According to r²SCAN molecular dynamics, the recoil ejection of HfF from the surface of hydroxylated monoclinic HfO2(001), with 7.6 bridging OH per nm², then modified (OH replaced by F: 0.9 per nm²) (Hf at z_top − 1.75 Å (z_top = highest atom), HfF kicked as one unit along the outward normal with its shared ligands, bonded to the surface via 5 Hf-O and 1 F-Hf, A = 1.06 nm², T = 0 K, 17.99 eV recoil, single trajectory, fragment = kicked atoms + ligands that went with them − any that came off) (remark: may be off, as the trajectory didn't conserve energy well) has a peak retarding force on the leaving fragment of 6.80 eV/Å and an upward displacement of the departing fragment at the peak retarding force of 0.48 Å.